RPBE on rescaled r2SCAN geometries run on tetragonal Pt2Si (I4/mmm, tetragonal), suspended (112)-oriented film, 1.83 nm in thickness,, 9 atomic layers, 300 K, current along [1-10] (remark: not checked against measurements) finished: ballistic conductance per width = 8.49 G₀/nm, ballistic conductance per cross-sectional area = 0.354 ×10¹⁵ S/m², ratio to the bulk's ballistic conductance per area = 0.665, ratio to the bulk's conductivity (at the same constant relaxation time) = 0.407
PBEsol on rescaled r2SCAN geometries run on tetragonal Ta2Si (I4/mcm, tetragonal), suspended (100)-oriented film, 1.03 nm in thickness,, 10 atomic layers, both faces Si-terminated, 300 K, current along [010] (remark: not checked against measurements) finished: ballistic conductance per width (Fermi level shifted by -0.2 eV) = 5.26 G₀/nm, ballistic conductance per width (Fermi level shifted by -0.1 eV) = 4.35 G₀/nm, ballistic conductance per width (Fermi level shifted by +0.1 eV) = 4.25 G₀/nm, ballistic conductance per width (Fermi level shifted by +0.2 eV) = 5.60 G₀/nm
PBEsol on rescaled r2SCAN geometries run on cubic RuSi (Pm-3m, cubic), suspended (110)-oriented film, 1.44 nm in thickness,, 7 atomic layers, 300 K, current along [1-10] (remark: not checked against measurements) finished: ballistic conductance per width (Fermi level shifted by -0.2 eV) = 10.6 G₀/nm, ballistic conductance per width (Fermi level shifted by -0.1 eV) = 9.59 G₀/nm, ballistic conductance per width (Fermi level shifted by +0.1 eV) = 7.99 G₀/nm, ballistic conductance per width (Fermi level shifted by +0.2 eV) = 7.58 G₀/nm
RPBE on rescaled r2SCAN geometries run on tetragonal NbAs (I4_1md, tetragonal), suspended (112)-oriented film, 0.68 nm in thickness,, 6 atomic layers, unlike faces with the top one Nb-terminated, with 3.2 O atoms/nm² adsorbed in an ordered layer on the top face, 300 K, current along [11-1] (remark: not checked against measurements; functionals differ widely on its moments; another spin state competes) finished: ballistic conductance per width (Fermi level shifted by -0.2 eV) = 1.40 G₀/nm, ballistic conductance per width (Fermi level shifted by -0.1 eV) = 2.19 G₀/nm, ballistic conductance per width (Fermi level shifted by +0.1 eV) = 2.19 G₀/nm, ballistic conductance per width (Fermi level shifted by +0.2 eV) = 1.86 G₀/nm